We ran LDA on Mn₂CoS₂O₄ (#8) (+0.8% strain applied along the [010] axis) (remark: doubtful) and found that its spin polarization near EF is 69.74 %.

When Na₂ScTiO₄ (#10) is calculated with PBEsol (remark: doubtful), the near-Fermi-level density of states (DOS, window half-width ≈ 0.2 eV) is 0.370 states/eV per atom.

When ordered Mo₀.₇₅W₀.₂₅Te₂ (#44) (-2.4% strain applied along the [100] axis) is calculated with LDA (remark: doubtful), the electron effective mass m* is 0.43 m₀.

We ran PBEsol on W₂ZnC (#166) and found that its near-Fermi-level density of states (DOS, window half-width ≈ 0.2 eV) is 0.507 states/eV per atom and its Fermi-surface average of vF is 4.019 10⁵ m/s.